{"compound": "wurtzite gallium mononitride", "system": "V_{Ga}–H_{i}, charge -1, spin 1/2, about C1 symmetry, nucleus: N with 4 Ga at 1.95 to 1.96 Å, 2.98 Å from the atom with the most spin, the lower in isotropic coupling's size of 2 such", "method": "HSE", "smallest-magnitude principal value of the ¹⁴N hyperfine tensor [MHz]": 2.48, "¹⁴N A-tensor eigenvalue of intermediate magnitude [MHz]": 2.49, "largest-magnitude principal value of the ¹⁴N hyperfine tensor [MHz]": 8.33, "core-polarization contribution to the ¹⁴N isotropic hyperfine coupling constant [MHz]": -1.82}
{"compound": "beta-Si3N4", "space_group": "P63/m", "system": "interstitial O, charge +1, spin 1/2, about C1 symmetry, nucleus: N with 3 Si at 1.70 to 1.75 Å, 3.29 Å from the atom with the most spin", "method": "HSE", "smallest-magnitude principal value of the ¹⁴N hyperfine tensor [MHz]": 3.16, "¹⁴N A-tensor eigenvalue of intermediate magnitude [MHz]": 3.18, "largest-magnitude principal value of the ¹⁴N hyperfine tensor [MHz]": 6.57, "core-polarization contribution to the ¹⁴N isotropic hyperfine coupling constant [MHz]": -0.93}